Simulation summary

We ran one-shot HSE06 on r²SCAN+rVV10 orbitals and geometries on a free-standing (010) film of 4 cation layers cut from non-polar orthorhombic (Pbcn) ZrO2 (indexed on a 5.0 × 5.6 × 5.2 Å cell, bare) (remark: this method missed its lab check; the Pbcn crystal isn't quite a minimum; it may have no barrier to the lower form; only metastable; the k-mesh can miss a band edge) and found that its bulk-referenced ionization potential (average of the two surfaces) is 5.94 eV. When a free-standing (101) film of 8 cation layers cut from polar orthorhombic (Pca21) HfO2 (polar axis c, with 2 × (F⁻ added on the positive face and O replaced by F on the negative face) per 36 Å² cell) is calculated with HSE06 on r²SCAN+rVV10 geometries (remark: this method missed its lab check; it may have no barrier to the lower form; only metastable; the k-mesh can miss a band edge), the bulk-based ionization potential (IP) of the positive polar face is 8.16 eV and the ionisation potential from the bulk valence band maximum at the negatively polarised face is 7.60 eV.